| Crystal | System | Method | Remark | ⁹¹Zr hyperfine interaction tensor eigenvalue closest to zero [MHz] | Intermediate-magnitude principal value of the ⁹¹Zr hyperfine tensor [MHz] | Zirconium-91 principal hyperfine coupling (largest in magnitude) [MHz] |
|---|---|---|---|---|---|---|
| m-ZrO2 | H_i-V_O pair, charge -2, spin 1/2, on the O site with 4 Zr at a mean 2.21 Å, about C1 symmetry, nucleus: Zr with 1 H at 2.07 Å and 6 O at 2.07 to 2.31 Å, 3.27 Å from the atom with the most spin | DFT-HSE06 | hardly checked against measurements for such a metal; much of the isotropic part may be the PAW potential's error; the isotropic part is numerically unsure by about 3 MHz; the orbital term is left out, and may be large; the isotropic part lacks core polarization | -0.47 | -6.76 | 9.20 |